amorphous SiO$_{2}$ (low density), one Ar atom; r2SCAN+rVV10 (remark: not checked against measurements; the glass is a bond-switching model; in some cells the top is approximate, as no saddle converged); energy barrier for permeation from the gas phase to the highest saddle point on the most favourable path through the glass, median across 5 simulation cells 0.01 eV; zero-point-corrected permeation barrier (maximum along the most favorable pathway through the glass, referenced to the isolated gas-phase species, median of 5 simulation cells) 0.02 eV; median diffusion activation energy E$_{D}$ (5 cells, maximum along the most favourable pathway through the glass, measured from the most stable site) 0.27 eV; activation energy for diffusion with ZPE correction (peak of the most favourable route through the glass, measured from the lowest-energy site, median across 5 cells) 0.28 eV